DFT results

| compound | space group | system | method | remark | result |
|---|---|---|---|---|---|
| 4H-carborundum | P63mc, no. 186 | N interstitial (N_i), 4H polytype, charge +2, spin 1/2, about Cs symmetry, nucleus: Si with 4 C at 1.84 to 1.90 Å, 2.67 Å from the atom with the most spin | HSE06 | - | net spin on the atom (in its Voronoi cell) 0.056 electrons; net s spin on the atom (in its PAW sphere) 0.004 electrons; net p spin on the atom (in its PAW sphere) 0.036 electrons; net d spin on the atom (in its PAW sphere) 0.011 electrons |
| diamond cubic Si | Fd-3m | Tc on Si's site, charge 0, spin 1/2, about D2d symmetry, nucleus: Si with 4 Si at 2.36 Å, 5.93 Å from the atom with the most spin, mean of 4 alike | r2SCAN on HSE06 geometries | - | net spin on the atom (in its Voronoi cell) 0.004 electrons |
| baddeleyite-type hafnium dioxide | - | Al substitutional on Hf next to a vacancy on the O sublattice (Al_Hf–V_O), charge +2, spin 1/2, on the O site with 3 Hf at a mean 2.08 Å, about C1 symmetry, nucleus: Hf with 7 O at 2.03 to 2.26 Å, 4.32 Å from the atom with the most spin | r2SCAN on HSE06 geometries | - | net spin on the atom (in its Voronoi cell) 0.004 electrons |
| beta-trisilicon tetranitride | P63/m, no. 176 | Si-on-N antisite defect (Si_N), charge 0, spin 1/2, on the N site with 3 Si at a mean 1.73 Å, about C3h symmetry, nucleus: Si with 3 Si at 2.12 Å, part of the defect and with the most spin | PBEsol on HSE06 geometries | this charge is never the stable one | net spin on the atom (in its Voronoi cell) 0.513 electrons |
| α-quartz silicon(IV) oxide | - | Sn substitutional on Si next to the O self-interstitial (Sn_Si–O_i), charge +1, spin 1/2, about C1 symmetry, nucleus: Si with 4 O at 1.61 to 1.62 Å, 3.67 Å from the atom with the most spin | r2SCAN on HSE06 geometries | - | net spin on the atom (in its Voronoi cell) 0.000 electrons |